Computed values

- hydroxylated monoclinic ZrO2(-111), with 4.5 bridging OH per nm², F atom (in C2F3O2; bonded to C; one of 2 alike) of reacted CF3COOH (split into C2F3O2 (on Zr) and H (on O)), coverage 0.75 per nm²: PBEsol ΔSCF on r²SCAN+rVV10 geometries (remark: not checked against measurements; other products may be lower) F 1s binding energy shift relative to F bonded to C in gas-phase CF3COOH -1.09 eV
- wurtzite AlN with 25% Mg and 25% Hf on the cation sublattice, zero external stress, random alloy modelled by one Al24Mg12Hf12N48 SQS: DFT-HSE06 (remark: the same calculation in r2SCAN+rVV10 missed its lab check) ε_∞ perpendicular to c 4.78, optical dielectric constant along the c-axis 5.06
- (0001) surface of GaN with three quarters of the outermost gallium atoms bonded to OH and the remainder to H2O, band of the O-H stretch of hydrogen-bonded OH2 bonded to Ga (the 4th highest in wavenumber of 5 such; 2 modes per cell), cell area 1.0 nm²: r²SCAN+rVV10 (remark: the slab has an unscreened polarization field) average bond length for the stretching mode 1.018 angstrom, Cartesian interatomic force constant along the bond 28.1 eV/Å², hydrogen-bonding distance r(H···O) 1.66 angstrom
- Cs2AgAuCl6 (space group Fm-3m, #225), DFT-r2SCAN optimised crystal structure: r²SCAN + Boltzmann transport with a constant relaxation time (remark: this method missed its lab check on Hall coefficients for a constant mean free path; without dispersion, so weakly bound layers or chains may lie too far apart; the mean Hall coefficient's sign depends on the scattering that is assumed) ordinary R_H (295 K, B → 0) 5.59 ×10⁻¹⁰ m³/C
- sublimation In2(C7H13N2)2(Me)4(s) → In2(C7H13N2)2(Me)4(g) (C7H13N2 has SMILES CC(C)[N-]C1=NCCC1), hypothetical molecular crystal isostructural with its aluminum counterpart, space group P21/c, 2 formula units per primitive cell: r²SCAN-D4//rev-vdW-DF2 (remark: the same calculation in rev-vdW-DF2 missed its lab check on differences between like compounds; the real compound may be bridged, and far less volatile) static energy of sublimation ΔE_sub, phonons and molecular vibrations excluded 127.9 kJ/mol, ΔH_sub(298 K) estimated as ΔE_static − 2RT 123.0 kJ/mol, D4 dispersion correction to the static sublimation energy 85.7 kJ/mol
- gallium phosphide, Mg replacing Ga, charge state -1, free-carrier scattering neglected: PBEsol (partly with r²SCAN force constants) + T-matrix and Boltzmann transport (remark: the same calculation in r2SCAN missed its lab check on dopants that give free carriers; the defect's scattering is probably a little low) lattice thermal conductivity at room temperature for a defect concentration of 1 × 10¹⁷ cm⁻³ 96.8 W/(m·K), k_L (300 K, defect conc. 1e18 cm⁻³) 95.7 W/(m·K), phonon contribution to the thermal conductivity at room temperature with 1 × 10¹⁹ defects per cm³ 86.2 W/(m·K), 300 K lattice thermal conductivity at a defect density of 1E20 cm-3 52.7 W/(m·K), phonon thermal conductivity at room temperature and a defect density of 1 × 10²¹ cm⁻³ 21.3 W/(m·K)
- Si(111), with one H on each top Si atom, etch step (*Si)2SiF2 + HF(g) + HF(g) → (*Si)SiF3 + *SiH + HF(g) (HF breaking the Si-Si back bond, with a second HF as the proton's relay; once the site has reacted with 1 HF), 1.15 nm² cell: rev-vdW-DF2//r²SCAN+rVV10 (remark: r2SCAN+rVV10 missed its lab check on barriers) activation barrier relative to the adsorbed state 1.42 eV, E_TS − E_separated reactants 0.75 eV, transition-state energy relative to the adsorbed products 2.03 eV
- monoclinic hafnium oxide (space group P21/c, #14), interstitial Ir, total magnetic moment 0 μB for q = +3 and 1 μB for q = +2: DFT-r2SCAN (remark: a lower electronic state was found; such barriers missed their lab check, and real ones can be far lower) Marcus barrier for electron capture in charge state +3 0.27 eV
- non-crystalline Al2O3 carrying 7.2 fluorine atoms per nm² of surface, surface F atom (bonded to Al, and to Al of the adsorbate; 0.4 Å above the adsorbate-free surface's top heavy atom) beside intact adsorbed AlCl3, 0.90 nm⁻² coverage: r²SCAN on r²SCAN+rVV10 geometries (remark: one small patch, and a learned potential made the glass; the surface is metastable, as it has a lower form; a bond of the surface opens) atoms-in-molecules (AIM) charge on F in the ground state -0.89 e, final-state Bader charge of F, including the core-hole charge -0.06 e
- pristine TiN(100), bis(ethylcyclopentadienyl)ruthenium adsorbed on a full inhibitor layer of butanal (bound by butanal → C4H7O* + ½ H2; 5.6 per nm²), less one molecule per cell,, 1.78 nm² supercell: optB88-vdW//r²SCAN+rVV10 (remark: not checked against measurements) adsorption energy of the intact molecule, negative when bound -0.84 eV
- gaseous BCl3(thf), thf: tetrahydrofuran: PBE0-D3(BJ) shortest centre–ligand B–Cl bond length 1.816 angstrom, r_max(B–Cl), central atom to ligand 1.838 angstrom, B-O bond distance, center to ligand 1.574 angstrom, IAO atomic charge at the B centre 0.18 e, net Bader charge on the B center 2.09 e
- Si0.5Ge0.5(100)-(2×1) with the dangling bond of every dimer atom saturated by one H, Cl atom (bonded to Si of the surface) of reacted Cl2 (split into Cl (on Ge) and Cl (on Si)), 0.82 nm⁻² coverage: r²SCAN ΔSCF on r²SCAN+rVV10 geometries (remark: one random arrangement of the alloy; other products may be lower) Cl 2p3/2 binding energy (referenced to the vacuum level of the adsorbate-free surface, calibrated to one measured line) 203.83 eV